Calculated properties

crystal  symmetry  method  remark  E_form [eV atom⁻¹]
trigonal yttrium indium nitride Y2InN3  P-3m1, No. 164  PBEsol  -  -1.2
cubic Hg4TeSe3  P-43m, No. 215  PBEsol  -  -0.2
cubic lithium nickel silicide LiNi2Si  Fm-3m, No. 225  r2SCAN  -  -0.5
Hf2MoTiN4  I4/mmm  r2SCAN+SOC  doubtful: it includes the strain energy of another functional's geometry  -1.5